Simulation summary

compound  symmetry  method  remark  energy of mixing from Ti2C and Ta2C in the P-3m1 structure [meV/atom]
TaTi3C2  P-3m1  optB88-vdW  doubtful: it includes the strain energy of another functional's geometry  3.803